Simulation summary

C14H6Ag2N2NiO10 (P-1) / r2SCAN+rVV10 / average QTAIM atomic volume of Ag: 21.7 Å³ / average QTAIM atomic volume of Ni: 8.8 Å³ / average QTAIM atomic volume of C: 8.4 Å³ / average QTAIM atomic volume of O: 14.3 Å³ / average QTAIM atomic volume of N: 8.5 Å³ / average QTAIM atomic volume of H: 5.6 Å³
Ag4Au5Sn (P4/mmm, no. 123) / DFT (r2SCAN) / average QTAIM atomic volume of Ag: 16.1 Å³ / average QTAIM atomic volume of Au: 20.2 Å³ / average QTAIM atomic volume of Sn: 18.0 Å³
EuZn2As2 (P-3m1) / DFT (r2SCAN) / average QTAIM atomic volume of Eu: 20.2 Å³ / average QTAIM atomic volume of Zn: 15.4 Å³ / average QTAIM atomic volume of As: 28.6 Å³
Y3Au4Zn7 (C2/m, no. 12) / DFT (r2SCAN) / average QTAIM atomic volume of Y: 15.6 Å³ / average QTAIM atomic volume of Au: 25.9 Å³ / average QTAIM atomic volume of Zn: 15.4 Å³
V2O3 (P1, no. 1) / r2SCAN+U / average QTAIM atomic volume of V: 8.1 Å³ / average QTAIM atomic volume of O: 11.9 Å³
ZnB2S4O16 (P21/c, no. 14) / DFT (r2SCAN) / average QTAIM atomic volume of Zn: 8.6 Å³ / average QTAIM atomic volume of B: 1.1 Å³ / average QTAIM atomic volume of S: 3.5 Å³ / average QTAIM atomic volume of O: 15.1 Å³
Ti3Sb2 (Pnma) / DFT (r2SCAN) / average QTAIM atomic volume of Ti: 13.1 Å³ / average QTAIM atomic volume of Sb: 30.5 Å³
Ta3V3Rh2 (Pmm2, no. 25) / DFT (r2SCAN) / average QTAIM atomic volume of Ta: 15.4 Å³ / average QTAIM atomic volume of V: 11.6 Å³ / average QTAIM atomic volume of Rh: 20.8 Å³
La2Zn6Ge3 (P-62m, no. 189) / DFT (r2SCAN) / average QTAIM atomic volume of La: 22.5 Å³ / average QTAIM atomic volume of Zn: 16.3 Å³ / average QTAIM atomic volume of Ge: 22.8 Å³
C12H13FO4 (P21, no. 4) / r2SCAN+rVV10 / average QTAIM atomic volume of C: 8.8 Å³ / average QTAIM atomic volume of H: 5.9 Å³ / average QTAIM atomic volume of O: 16.3 Å³ / average QTAIM atomic volume of F: 16.9 Å³
BaNiAs2 (Cmcm, no. 63) / DFT (r2SCAN) / average QTAIM atomic volume of Ba: 24.6 Å³ / average QTAIM atomic volume of Ni: 14.0 Å³ / average QTAIM atomic volume of As: 24.0 Å³
TiPd2Zn3 (P4mm, no. 99) / DFT (r2SCAN) / average QTAIM atomic volume of Ti: 10.5 Å³ / average QTAIM atomic volume of Pd: 18.4 Å³ / average QTAIM atomic volume of Zn: 13.3 Å³